Computed values

With r2SCAN-L, we obtain for the (110) surface of cubic AuInSb [#216] (11.8 Å thick film) a density of states within about 0.2 eV of the Fermi level of 0.539 states/eV per atom.
With GGA-PBEsol, we obtain for the (110) surface of monoclinic Au3Sb2Sn2 [#12] (4.0 Å thick film) (remark: doubtful) a density of states within about 0.2 eV of the Fermi level of 0.492 states/eV per atom.
Calculations on the (010) surface of orthorhombic SiW2 [#70] (6.3 Å thick film) with N12 yield a density of states within about 0.2 eV of the Fermi level of 0.798 states/eV per atom.
With GGA-PBEsol, we obtain for the (11-20) surface of hexagonal ruthenium trioxide [#182] (7.1 Å thick film) a density of states within about 0.2 eV of the Fermi level of 0.560 states/eV per atom.
With GGA-PBEsol, we obtain for the (110) surface of cubic Cr2TaW [#225] (8.6 Å thick film) a density of states within about 0.2 eV of the Fermi level of 0.976 states/eV per atom.
With r²SCAN, we obtain for the (10-11) surface of Mg2Hf2Pt3 [R-3m] (7.8 Å film) a density of states within about 0.2 eV of the Fermi level of 0.441 states/eV per atom.
Calculations on the (110) surface of tetragonal AsBiCa2 [#123] (7.5 Å thick film) with HSEsol yield a density of states within about 0.2 eV of the Fermi level of 0.468 states/eV per atom.
Calculations on the (100) surface of tetragonal InNb8 [#139] (19.7 Å thick film) with GGA-PBEsol yield a density of states within about 0.2 eV of the Fermi level of 1.052 states/eV per atom.
Calculations on the (110) surface of tetragonal Co4Ir3Pt [#99] (7.5 Å thick film) with GGA-PBEsol yield a density of states within about 0.2 eV of the Fermi level of 1.473 states/eV per atom, a spin polarisation near the Fermi level of -18.49 % and a largest spin moment on one atom of 1.840 μB.
With OFR2, we obtain for monoclinic AsPd3Se [#12] a density of states within about 0.2 eV of the Fermi level of 0.584 states/eV per atom.
With GGA-PBEsol, we obtain for monoclinic Ca2Cl3O2 [#12] a density of states within about 0.2 eV of the Fermi level of 0.610 states/eV per atom, a shear modulus (Hill average) of 9.38 GPa, a Young's modulus (Hill average) of 23.90 GPa, a Poisson's ratio (Hill average) of 0.274, a longitudinal speed of sound in a polycrystal of 3.550 km/s and a transverse speed of sound in a polycrystal of 1.980 km/s.
With HSE, we obtain for the (101) surface of tetragonal GaSb2Ti5 [#140] (4.6 Å thick film) a density of states within about 0.2 eV of the Fermi level of 0.750 states/eV per atom.
With GGA-PBEsol, we obtain for the (001) surface of orthorhombic strontium nickelate [#62] (8.0 Å thick film) a density of states within about 0.2 eV of the Fermi level of 0.854 states/eV per atom, a spin polarisation near the Fermi level of -68.02 % and a largest spin moment on one atom of 0.371 μB.
With GGA-PBEsol, we obtain for the (100) surface of CaNiAsN [P4/nmm] (5.5 Å film) a density of states within about 0.2 eV of the Fermi level of 0.374 states/eV per atom.
With LDA, we obtain for a (0001) thin film of AgIn2Ni2 (≈10-Å-thick layer with the outermost In substituted by Bi, indices in the ordered crystal's lattice basis) a density of states within about 0.2 eV of the Fermi level of 0.531 states/eV per atom.
Calculations on the (110) surface of tetragonal HfInScZn [#99] (8.9 Å thick film) with GGA-PBEsol yield a density of states within about 0.2 eV of the Fermi level of 0.960 states/eV per atom.
Calculations on the (001) surface of monoclinic Ag3Al [#15] (9.4 Å thick film) with GGA-PBEsol (remark: doubtful) yield a density of states within about 0.2 eV of the Fermi level of 0.340 states/eV per atom.
Calculations on a (0001) thin film of La2PPd6 (≈11-Å-thick layer with the outermost Pd substituted by Pt, indices in the ordered crystal's lattice basis) with GGA-PBEsol (remark: doubtful) yield a density of states within about 0.2 eV of the Fermi level of 0.520 states/eV per atom.
Calculations on the (010) surface of monoclinic NiRh4Zn [#12] (11.8 Å thick film) with LDA yield a density of states within about 0.2 eV of the Fermi level of 1.684 states/eV per atom.
With HSE, we obtain for a (100) film of PdGa3 (about 8 Å thick, with Cd for the outermost Ga) a density of states within about 0.2 eV of the Fermi level of 0.312 states/eV per atom.
With HSE, we obtain for the (11-20) surface of rhombohedral NiPt2Si4 [#166] (5.7 Å thick film) a density of states within about 0.2 eV of the Fermi level of 0.296 states/eV per atom.
Calculations on the (11-20) surface of rhombohedral CoMgO6Y2 [#148] (8.1 Å thick film) with GGA-PBEsol yield a density of states within about 0.2 eV of the Fermi level of 0.464 states/eV per atom, a spin polarisation near the Fermi level of -97.56 % and a largest spin moment on one atom of 1.905 μB.
With optB88-vdW, we obtain for the (110) surface of cubic PdTiZn2 [#216] (8.6 Å thick film) a density of states within about 0.2 eV of the Fermi level of 0.681 states/eV per atom.
With HSE12, we obtain for the (100) surface of triclinic Bi2HgSn2 [#2] (8.8 Å thick film) (remark: doubtful) a density of states within about 0.2 eV of the Fermi level of 0.332 states/eV per atom.